First-principles data

* SrS3 (space group Aea2), (100) surface, 10.1 Å film: r²SCAN surface energy 0.34 J/m²
* Ta3W3B4 (space group Cm), N substituting for B (site 1 of 3), 1 in 12: r2SCAN+rVV10 substitution energy 2.06 eV
* monoclinic HfTi4NbN6 (space group Pm): r2SCAN+SOC density of states within about 0.4 eV of the Fermi level 0.394 states/eV per atom
* tetragonal Mg2LaPt2 (space group I4/mmm), (1 0 0) surface plane, 6.1 Å thick film: r²SCAN (remark: doubtful) density of states within about 0.2 eV of the Fermi level 0.277 states/eV per atom
* orthorhombic LaIr2SnSb (space group Cmme), substitutional Ge on the Sn site (GeSn), sublattice concentration 1/6: GGA-PBEsol substitution energy -0.24 eV
* rhombohedral Zn2In2S5 (space group R3m): r2SCAN+D3(BJ) formation energy -0.83 eV per atom
* tetragonal TaPtNiCu (space group I-4m2), (1 0 0) surface plane, 3.8 Å thick film: r²SCAN surface energy 2.41 J/m²
* tetragonal MgY2Te4 (space group I41/amd): GGA-PBEsol lattice constant a 8.781 Å, lattice constant c 12.39 Å
* trigonal Co6Pd (space group P-3m1), substitutional Pt on the Co site (PtCo) (site 2 of 6), 2.08% Pt doping: GGA-PBEsol density of states within about 0.4 eV of the Fermi level 0.972 states/eV per atom, spin polarisation near the Fermi level -51.67 %, net spin moment of the cell 79.47 μB, largest spin moment on one atom 1.846 μB
* tetragonal Fe8Si (space group I4/mmm), (1 0 1) surface plane, 9.3 Å thick film: HSE (remark: doubtful: it includes the strain energy of another functional's geometry) surface energy -0.13 J/m²
* trigonal PbVAsO6 (space group P312): GGA-PBEsol bulk modulus 111 GPa
* cubic PdCuZnAl (space group F-43m), (1 1 0) surface plane, 8.4 Å thick film: BEEF-vdW density of states within about 0.2 eV of the Fermi level 0.347 states/eV per atom
* Th5Pb4 (space group P63/mcm), As substituting for Pb (9-fold site), 1 in 16: HSE substitution energy -1.10 eV
* triclinic BaZnP2O7 (space group P-1), substitutional Ga on the Zn site (GaZn), sublattice concentration 1/4: HSE lattice constant a 5.400 Å, lattice constant b 7.482 Å, lattice constant c 7.613 Å, mean distance from the doped site to its 5 nearest neighbours 2.157 Å, change in volume per atom 1.142 %
* Cs3AuGe4 (space group Pmmn), (100) surface, 10.7 Å film: r²SCAN electron affinity 2.11 eV
* trigonal Sc6PtBi2 (space group P31m), neutral native Bi interstitial (Bi_i), supercell size: 27 atoms, reference: pure elements: optB88-vdW (remark: doubtful: it includes the strain energy of another functional's geometry) formation energy 1.54 eV
* Zr5Sb3Se (space group P63/mcm): HSE density of states within about 0.4 eV of the Fermi level 0.477 states/eV per atom
* NaCd2InS4 (space group I-42m): r2SCAN+SOC hole mass (harmonic mean over directions) 0.526 m_e
* cubic BaLa2O4 (space group Fd-3m): HISS calculated widest gap near the Fermi level 5.542 eV, calculated gap between filled and empty levels 5.542 eV
* Hg4ZnS5 (space group I-4m2), (100) surface, 8.1 Å film: GGA-PBEsol surface energy 0.26 J/m²
* monoclinic ordered Si0.5Ge0.5 (space group P21/m): r²SCAN volume 21.4 Å³ per atom
* Zr2TiPdTe8, neutral Ti-on-Zr antisite (site 1 of 2) in a sheet, 36-atom cell: GGA-PBEsol work function 4.68 eV
* V2AlC MAX phase, substitutional Mo on the Al site (Mo_Al), sublattice concentration 1/8: r²SCAN substitution energy 1.15 eV
* trigonal Mg2PbF6 (space group P-31m): GGA-PBEsol lowest optical phonon at the zone centre (negative if imaginary) 83.93 cm⁻¹, mean electronic relative permittivity 2.432, long-wavelength refractive index (mean over directions) 1.559, birefringence (extraordinary less ordinary index) 0.017